Calculated properties

crystal	symmetry	theory	shear elastic modulus [GPa]	modulus of elasticity [GPa]
Mn₆AlGe	C2/m	DFT-r2SCAN	58	139
K5Sb2P2	C2/m	DFT-r2SCAN	10	26
La3Pt4	R-3	DFT-r2SCAN	24	66
Ag₂Cu₂O₃	I4₁/amd	DFT-r2SCAN	19	53
ε-Ag₂V₄O₁₁	-	r2SCAN+rVV10	37	99
Chevrel-phase Mo₃S₄	-	DFT-r2SCAN	29	76
ZrNb₂C₃	P3̄m1	DFT-r2SCAN	203	492
MnGaGe	P4/nmm	DFT-r2SCAN	43	108
BaGe6N8	Imm2	DFT-r2SCAN	79	197
CuFeAu₂O₄	P2/m	r2SCAN+U	33	93
Cr₂GeO₆	P4₂/mnm	r2SCAN+U	124	320
PtGe₂	Fm3̄m	DFT-r2SCAN	12	34
Nb3Fe20B6	Fm-3m	DFT-r2SCAN	92	241
Sc₈C₂N₃	C2/m	DFT-r2SCAN	89	216
LiPtGe	Pnma	DFT-PBEsol	28	76
Ag2CdSnSe2S2	C2	DFT-r2SCAN	13	36